DFT results

Formula, System, Theory, Remark, Mean Li–X distance (X = bonded atom) [angstrom], Length of the shortest bond to any lithium atom [angstrom], Li effective coordination number, Maximum displacement of lithium atoms from their ideal sites [angstrom], Mean Mg–X distance (X = bonded atom) [angstrom], Length of the shortest bond to any magnesium atom [angstrom]
"rock-salt MgO:Nb,Li with 1 Nb_Mg and 3 Li_Mg in 16 formula units", "most favourable arrangement found, vanishing stress tensor, Fmm2", r2SCAN+rVV10, not checked against measurements, 2.143, 2.039, 5.7, 0.15, 2.087, 2.007